monoclinic HfO2 (space group P21/c), Ca on Hf's site next to Ta on Hf's site, charge 0, spin 1/2, about C1 symmetry, nucleus: Hf with 7 O at 1.97 to 2.38 Å, 2.11 Å from the atom with the most spin; PBEsol on HSE06 geometries (remark: this charge is never the stable one; the isotropic part lacks core polarization); A$_{iso}$(¹⁷⁷Hf) -15.5 MHz; axial part (A∥ − A$_{iso}$)/2 of the ¹⁷⁷Hf hyperfine tensor 2.15 MHz